Calculated properties

transition-state theory on HSE06-D3(BJ)//r2SCAN+rVV10 run on model SiOCH: methylated a-SiO₂, 2.8 Si-CH₃ nm⁻², 1.4 OH nm⁻², reaction OH* + BuCCH → C6H9* + H2O (BuCCH = 1-hexyne), A = 1.45 nm², P = 10 Pa (remark: r2SCAN+rVV10 missed its lab check on sticking probabilities; one patch of a glass that a learned potential made; the slab may have a lower form; with estimated vibrations) finished: base-10 logarithm of the per-site net rate in s⁻¹ at 150 °C, assuming no competing reactions = -19.6, base-10 logarithm of the per-site net rate in s⁻¹ at 250 °C, assuming no competing reactions = -16.1, base-10 logarithm of the per-site net rate in s⁻¹ at 350 °C, assuming no competing reactions = -13.6, base-10 logarithm of the per-site net rate in s⁻¹ at 450 °C, assuming no competing reactions = -11.9
transition-state theory on rev-vdW-DF2//r2SCAN+rVV10 run on bare Ru(0001), reaction HfCpCl3 → Hf(C5H5)Cl2* + Cl* (HfCpCl3 = trichloro(cyclopentadienyl)hafnium) at a full inhibitor layer of butanethiol (bound by BuSH → C4H9S* + ½ H2; 5.7 per nm²), less one molecule per cell,, 1.57 nm² cell, gas at 10 Pa (remark: not checked against measurements; from a constrained structure, not a true saddle; the inhibitors move aside, over an unknown barrier; the product can fall back, so it assumes a further step that takes 1 s; the top may be a constrained point on the way into the layer; with estimated vibrations) finished: base-10 logarithm of the per-site net rate in s⁻¹ at 150 °C, assuming no competing reactions = -18.2, base-10 logarithm of the per-site net rate in s⁻¹ at 250 °C, assuming no competing reactions = -17.5, base-10 logarithm of the per-site net rate in s⁻¹ at 350 °C, assuming no competing reactions = -17.0
transition-state theory on HSE06-D3(BJ)//r2SCAN+rVV10 run on amorphous Si3N4 with 4.3 NH2 and 4.3 NH per nm², reaction N-[C2H6ClSi]* + MoO2Cl2 → N-MoOCl2(O[C2H6ClSi])* at a full inhibitor layer of dichlorodimethylsilane (bound by SiMe2Cl2 + H* → SiC2H6Cl* + HCl; 2.6 per nm²), less one molecule per cell,, 1.16 nm² cell, gas at 10 Pa (remark: not checked against measurements; its edge-sharing tetrahedra may be unusually reactive; one patch of a glass that a learned potential made; the slab has a lower form; with estimated vibrations) finished: base-10 logarithm of the per-site net rate in s⁻¹ at 250 °C, assuming no competing reactions = -15.1, base-10 logarithm of the per-site net rate in s⁻¹ at 400 °C, assuming no competing reactions = -11.6, base-10 logarithm of the per-site net rate in s⁻¹ at 550 °C, assuming no competing reactions = -9.6
transition-state theory on optB88-vdW//r2SCAN+rVV10 run on bare tungsten(110), reaction MoCl5 → MoCl4* + Cl* at a full inhibitor layer of trichloro(propyl)silane (bound by Si(nPr)Cl3 → SiC3H7* + 3 Cl*; 1.3 per nm²), A = 1.48 nm², P = 10 Pa (remark: not checked against measurements; from a constrained structure, not a true saddle; other bonds change too; the inhibitors move aside, over an unknown barrier; with estimated vibrations) finished: base-10 logarithm of the per-site net rate in s⁻¹ at 250 °C, assuming no competing reactions = 4.1, base-10 logarithm of the per-site net rate in s⁻¹ at 400 °C, assuming no competing reactions = 4.1, base-10 logarithm of the per-site net rate in s⁻¹ at 550 °C, assuming no competing reactions = 4.0
transition-state theory on rev-vdW-DF2//r2SCAN+rVV10 run on amorphous Al2O3 with 7.2 OH per nm², reaction Mo(CO)6 → Mo(CO)5* + CO at a full inhibitor layer of ethanol (bound by EtOH + OH* → C2H5O* + H2O; 5.4 per nm²), less one molecule per cell,, 1.11 nm² cell, gas at 10 Pa (remark: not checked against measurements; an unconfirmed saddle; one patch of a glass that a learned potential made; the separated products may be too high; the slab has a lower form; with estimated vibrations) finished: base-10 logarithm of the per-site net rate in s⁻¹ at 150 °C, assuming no competing reactions = -32.3, base-10 logarithm of the per-site net rate in s⁻¹ at 250 °C, assuming no competing reactions = -26.2, base-10 logarithm of the per-site net rate in s⁻¹ at 350 °C, assuming no competing reactions = -22.0